one-shot HSE06 on r2SCAN+rVV10 orbitals and geometries run on substrate-free ultrathin HfO₂ film (polar orthorhombic Pmn21 parent phase, (101) orientation, 6 cation layers), a × b × c = 3.4 × 5.1 × 3.8 Å for indexing, each face covered with 2 H₂O per 26 Å² surface cell, faces identified by the polarization of the as-cut slab (remark: not checked against measurements) finished: ΔE_bulk of the parent phase relative to the m-phase (P21/c) = 136.2 meV per cation